Simulation summary

phenol adsorbed on bare monoclinic ZrO2(-111), coverage 0.75 per nm², reacted: split into C6H5O (on Zr) and H (on O), 1 O-H bond opened by r2SCAN+rVV10 (remark: other products may be lower) → reactive adsorption energy from the gas (negative if exothermic) -2.22 eV
EtOH adsorbed on bare amorphous HfO2, coverage 0.84 per nm², reacted: split into C2H5O (on Hf) and H (on O), 1 O-H bond opened by r2SCAN+rVV10 (remark: not checked against measurements; one small patch, and a learned potential made the glass; other products may be lower) → reactive adsorption energy from the gas (negative if exothermic) -2.11 eV
acetic acid adsorbed on bare anatase TiO2(001), coverage 0.78 per nm², reacted: split into C2H3O2 (on Ti) and H (on O), 1 O-H bond opened by r2SCAN+rVV10 (remark: the real surface's reconstruction is left out; the surface is metastable, as it has a lower form; other products may be lower) → reactive adsorption energy from the gas (negative if exothermic) -2.86 eV
SiHMe3 adsorbed on bare β-Si3N4(0001), coverage 0.67 per nm², reacted: split into SiC2H7 (on N and Si) and CH3 (on Si), 1 Si-C bond opened by RPBE-D3//r2SCAN+rVV10 (remark: not checked against measurements; the surface is metastable, as it has a lower form; other products may be lower) → reactive adsorption energy from the gas (negative if exothermic) -3.85 eV
HBr adsorbed on GaN(0001) with 3/4 ML F (three F per four top Ga atoms), coverage 0.95 per nm², reacted: split into Br (on Ga) and H (on F), 1 Br-H bond opened by HSE06-D3//r2SCAN+rVV10 (remark: not checked against measurements; the slab has an unscreened polarization field) → reactive adsorption energy from the gas (negative if exothermic) -1.94 eV
BCl₃ on bare silicon(111), (2×2) with adatoms and rest atoms, coverage 0.65 per nm², reacted: split into BCl2 (on Si) and Cl (on Si), 1 B-Cl bond opened by r2SCAN+rVV10 (remark: this method missed its lab check; other products may be lower) → reactive adsorption energy from the gas (negative if exothermic) -1.94 eV